First-principles data

| compound | symmetry | functional | remark | result |
|---|---|---|---|---|
| Ag6Pd2Pt | C2/m | DFT (PBEsol) | - | DOS near E_F (about ±0.4 eV) 0.330 states/eV per atom |
| InAlPSb | P21/m | DFT (PBEsol) | without LO-TO splitting | top zone-centre optical mode 372 1/cm |